1. Na2MnSiSe4 (P-4): optB88-vdW magnetic moment 0.00 Bohr magnetons per atom
2. rhombohedral MnK2GeF6 (R-3), ε_biax = -2% in the (0001) plane: WC magnetic moment 0.50 Bohr magnetons per atom
3. trigonal MoTiNbSe6 (P3m1): r2SCAN+rVV10 (remark: doubtful: it includes the strain energy of another functional's geometry) formation energy from the elements -0.95 eV per atom
4. HfZrTiSe6 (P312), +0.5% biaxial strain in the (0001) plane: r2SCAN+D3(BJ) E_strain 0.468 meV/atom, avg. in-plane stress (+ = tension) 0.715 GPa
5. Bi2AsSeCl (I-4m2), at 1 GPa: TPSS cell volume per atom 27.3 Å3/atom
6. A15 PdV3, +1% strain applied along the [111] axis: DFT (PBEsol) density of states within about 0.2 eV of the Fermi energy 1.606 states/eV per atom, E_strain 0.725 meV/atom, axial stress under uniaxial loading (tensile positive) 1.782 GPa
7. rhombohedral BiIn2Cu (R3m): DFT (PBEsol) density of states within about 0.2 eV of the Fermi energy 0.440 states/eV per atom, mean carrier speed at the Fermi energy 9.073 10⁵ m/s
8. tetragonal Fe2MnTa3 (P4/mmm): TM (remark: doubtful) magnetic moment 0.30 Bohr magnetons per atom
9. monoclinic AgHg2La8 (C2/m): PET-MAD-S 1.6 (machine-learned potential) (remark: doubtful: it relaxed to a cell whose proportions differ from the given one's by over 8%; without LO-TO splitting) highest phonon wavenumber at q = 0 (without LO–TO splitting) 119 1/cm
10. orthorhombic In2AgNaSe4 (Fmm2): r2SCANh (remark: doubtful: it includes the strain energy of another functional's geometry) total energy with respect to the I-4-ordered phase 17.33 meV/atom
11. xenotime ErPO4: HISS magnetic moment 0.50 Bohr magnetons per atom
12. hexagonal SrNiO3 (P63/mmc): DFT (r2SCAN) electron effective mass 1.37 m0
13. orthorhombic Pd4Pt3Fe4Mn (Pmmm): hybrid DFT (HSE06) (remark: not the ground state) density of states within about 0.4 eV of the Fermi energy 0.331 states/eV per atom, degree of spin polarisation around EF -31.25 %, largest local magnetic moment (spin contribution) 4.253 μ_B
14. cubic RhZnTe (F-43m), ε_biax = +1.2% in the (110) plane: DFT (r2SCAN) theoretical band gap 0.00 eV
15. monoclinic SnZnCu2S3Se (Cc), ε_biax = +1% in the (001) plane: SG4 cell volume per atom 20.4 Å3/atom
16. In3GaTe2S2 (F222), at 3 GPa: DFT (r2SCAN) (remark: doubtful: the k-mesh, or the interpolation on it, may be too coarse) relative volume variation -9.646 %
17. monoclinic Cu2Ag2Ni3 (C2/m), in the Pd3Ag2Cu2 lattice: hybrid DFT (HSE06) theoretical band gap 0.00 eV
18. Mo2CoAg (Pmm2): DFT (PBEsol) density of states within about 0.2 eV of the Fermi energy 0.893 states/eV per atom, mean carrier speed at the Fermi energy 3.078 10⁵ m/s
19. monoclinic ordered Ba3As1.5P0.5 (Cm): DFT (PBEsol) (remark: doubtful: the gap is so narrow that the bands may be crossed or inverted) theoretical smallest direct gap 0.304 eV
20. trigonal ordered Hg0.5Zn0.5S0.875Se0.125 (P3m1): r2SCANh theoretical band gap 1.02 eV
21. LiTaPt2 (P4/mmm): DFT (r2SCAN) c33 163.3 GPa, c44 101.0 GPa, νH 0.273, longitudinal wave velocity of the polycrystalline aggregate 3.850 km/s, isotropic aggregate VS 2.152 km/s, Debye temperature from elastic constants 291.7 K
22. trigonal PbSiP2 (P3m1), in the PbSiAs2 lattice: DFT (LDA) density of states within about 0.2 eV of the Fermi energy 0.593 states/eV per atom, mean carrier speed at the Fermi energy 4.545 10⁵ m/s
23. trigonal InCdCsCl6 (P312): DFT (PBEsol) cell volume per atom 33.1 Å3/atom
24. orthorhombic SnPbS2 (Amm2), biaxially strained by +1% in the (001) plane, cell otherwise fixed: DFT (LDA) (remark: doubtful) hole effective mass (harmonic mean over directions) 0.163 m0